Computed values

With r2SCAN, we obtain for the (100) surface of GdPt2Ge2 (space group P4/nmm) (8.5 Å film) a net moment of 1.41 μB/atom.